First-principles data

Ir<sub>2</sub>Ga<sub>2</sub>Ge (iridium gallium germanide) in P-3m1 by SG4 (remark: doubtful: it relaxed to a cell whose proportions differ from the given one's by over 8%) → density of states N(E) averaged over approximately E<sub>F</sub> ± 0.2 eV 0.494 states/eV per atom